{"compound": "cubic yttrium(III) oxide", "space_group": "Ia-3", "system": "point defect Cu_Y, charge -1, spin 1/2, on the Y site with 6 O at a mean 2.28 Å, about C1 symmetry, nucleus: Y with 6 O at 2.24 to 2.32 Å, 3.29 Å from the atom with the most spin", "method": "PBEsol on HSE06 geometries", "remark": "hardly checked against measurements for such a metal; the isotropic part lacks core polarization", "isotropic ⁸⁹Y hyperfine coupling a [MHz]": 1.62, "axial ⁸⁹Y hyperfine coupling b (A∥ = a + 2b) [MHz]": -0.23}
{"compound": "alpha-Al2O3", "space_group": "R-3c", "system": "Y on Al's site next to interstitial H, charge 0, spin 1/2, about C1 symmetry, nucleus: Y with 6 O at 2.06 to 2.29 Å, part of the defect, 2.78 Å from the atom with the most spin", "method": "DD-PBE0 on HSE06 geometries", "remark": "this charge is never the stable one; the isotropic part lacks core polarization", "isotropic ⁸⁹Y hyperfine coupling a [MHz]": 2.25, "axial ⁸⁹Y hyperfine coupling b (A∥ = a + 2b) [MHz]": 0.08}